Simulation summary

Task: estimate the r2SCAN meta-GGA result for Sr<sub>3</sub>Ni<sub>6</sub>As<sub>4</sub>P<sub>2</sub> [Immm, orthorhombic].
Answer: total magnetic moment per atom 0.00 μ_B/atom

Task: estimate the r²SCAN+U result for MgMn<sub>2</sub>O(PO<sub>4</sub>)<sub>2</sub> [Pnma, orthorhombic] (remark: the magnetic order is undecided).
Answer: total magnetic moment per atom 0.57 μ_B/atom